Calculated properties

(010) Cl6 Rb1 V1 surface (space group C2/m), 10.3 Å thick film by r²SCAN -> mean distance to the nearest neighbour 2.403 Å, distance between the film's outermost nuclei 10.34 Å, shortest distance between two atoms 2.227 Å
(10-10) Mg5 Zn1 surface (space group R32), 9.2 Å thick film by r²SCAN -> mean distance to the nearest neighbour 2.865 Å, distance between the film's outermost nuclei 8.095 Å, shortest distance between two atoms 2.712 Å
Yb5Si3 (space group P63/mcm), (10-11) surface, 11.9 Å film by r²SCAN -> mean distance to the nearest neighbour 2.842 Å, distance between the film's outermost nuclei 11.00 Å, shortest distance between two atoms 2.600 Å
BeZn2Te3, (100) film, about 8 Å thick ({110} on the underlying cubic axes), with Se for the outermost Te by PBEsol -> mean distance to the nearest neighbour 2.342 Å, height between the outermost atoms 6.158 Å, distance from a replaced site to the nearest atom of the rest of the film 2.187 Å
(10-10) Al3 La3 Si2 Zn1 surface (space group P-62m), 6.2 Å thick film by r²SCAN -> mean distance to the nearest neighbour 2.777 Å, distance between the film's outermost nuclei 5.240 Å, shortest distance between two atoms 2.587 Å
Zn3SSeTe (space group Imm2), (100) surface, 8.1 Å film by r²SCAN -> mean distance to the nearest neighbour 2.386 Å, distance between the film's outermost nuclei 6.511 Å, shortest distance between two atoms 2.282 Å
Pb5Sn2S7 (space group P-1), (010) surface, 13.0 Å film by PBEsol -> mean distance to the nearest neighbour 2.695 Å, distance between the film's outermost nuclei 11.76 Å, shortest distance between two atoms 2.575 Å
Zr2Nb2C3 (space group C2/m), (001) surface, 10.7 Å film by r²SCAN -> mean distance to the nearest neighbour 2.164 Å, distance between the film's outermost nuclei 8.950 Å, shortest distance between two atoms 2.028 Å
(100) Cu2 Sr2 Zn1 surface (space group Immm), 6.3 Å thick film by r²SCAN -> mean distance to the nearest neighbour 2.765 Å, distance between the film's outermost nuclei 4.476 Å, shortest distance between two atoms 2.423 Å
(111) P1 Pd2 surface (space group Fm-3m), 16.3 Å thick film by r²SCAN -> mean distance to the nearest neighbour 2.434 Å, distance between the film's outermost nuclei 14.33 Å, shortest distance between two atoms 2.398 Å
F6 Pd1 Rb1, thin (11-20)-oriented layer, thickness ≈ 8 Å, indices referred to the ordered cell, Br substituted for the outermost F by PBEsol -> mean distance to the nearest neighbour 2.143 Å, height between the outermost atoms 8.228 Å, distance from a replaced site to the nearest atom of the rest of the film 2.386 Å
Cr1 Ta3, thin (110)-oriented layer, thickness ~9 Å, W replacing the outermost Cr atoms by PBEsol -> mean distance to the nearest neighbour 2.693 Å, height between the outermost atoms 6.683 Å, distance from a replaced site to the nearest atom of the rest of the film 2.679 Å
(110) Ag1 Ga2 Pt3 surface (space group P4/mmm), 4.0 Å thick film by r²SCAN -> mean distance to the nearest neighbour 2.540 Å, distance between the film's outermost nuclei 2.587 Å, shortest distance between two atoms 2.494 Å
LuRhSn (space group P-62m), (10-10) surface, 6.5 Å film by r²SCAN -> mean distance to the nearest neighbour 2.738 Å, distance between the film's outermost nuclei 4.949 Å, shortest distance between two atoms 2.663 Å
(110) Mg4 Sc1 Zn5 surface (space group P4/mmm), 9.2 Å thick film by r²SCAN -> mean distance to the nearest neighbour 2.806 Å, distance between the film's outermost nuclei 7.429 Å, shortest distance between two atoms 2.795 Å
RuCo4Ni2 (space group I4mm), (100) surface, 5.0 Å film by PBEsol -> mean distance to the nearest neighbour 2.342 Å, distance between the film's outermost nuclei 5.271 Å, shortest distance between two atoms 2.289 Å